Computed values

Formula & Symmetry & Theory & Calculated band gap [eV] \\
\hline
YCo$_{2}$CmO$_{6}$ & Pmc2$_{1}$ & DFT-HSE06 & 2.62 \\
C$_{3}$H$_{6}$O$_{2}$ & P2$_{1}$/c & DFT-HSE06 & 6.80 \\
Ni$_{8}$SbAs$_{2}$ & C2/m & DFT-r2SCAN & 0.00 \\
SrHBr & P4/nmm & DFT-HSE06 & 4.86 \\